DFT results

rhombohedral Ga₂PdRhSc₄ [R-3m], Nb substituting for Sc (next to 4 Ga, 3 Pd and 1 Rh), site fraction 1/16 / HSE06 / electronic density of states near the Fermi level (within about 0.4 eV): 0.422 states/eV per atom
hexagonal copper germanide [P6₃/mmc] / r2SCAN (remark: doubtful) / nearest-neighbor distance averaged over all atoms: 2.572 Å / length of lattice vector a: 5.234 Å [experimental value: a = 4.169, c = 7.499 Å (D0_18, phase stable above 636 C)]
tetragonal ZnBaSe₂ (101) [P4₂/m], 12.8 Å thick film / HSE06 / electron affinity (EA): 3.0 eV
tetragonal TlNaO₂ [I4₁/amd] / WC / computed direct band gap: 1.493 eV
tetragonal Al₄Mn₄Si₃Ge [I4mm] / optPBE-vdW / net magnetization: 0.5 Bohr magnetons per atom
trigonal Zn₂AuY₃ [P-3m1], Ni substituting for Au, site fraction 1/6 / HSE06 / electronic density of states near the Fermi level (within about 0.4 eV): 0.543 states/eV per atom
trigonal CuNaBrI (11-20) [P3m1], 8.7 Å thick film / PBEsol / ionization potential (IP): 4.6 eV
trigonal Al₂NiTi (11-20) [P3m1], 5.6 Å thick film / r2SCAN / nearest-neighbor distance averaged over all atoms: 2.444 Å / vertical distance between the film's topmost and bottommost nuclei: 4.341 Å / min. internuclear distance: 2.316 Å